Compound	System	Method	m(TiO) within the atomic spheres at t = 152.31 fs [Bohr magnetons]
initially bare TiN(100), then modified (N replaced by 2 O: 2.8 per nm²)	recoil ejection of TiO from the surface, kick along the outward normal to the group TiO as a whole, which has 3 Ti-N and 2 Ti-O bonds to the surface and whose Ti lies 1.64 Å below the highest atom, 0.71 nm² cell at 0 K, one trajectory after a recoil of 6.981 eV	r2SCAN molecular dynamics	1.12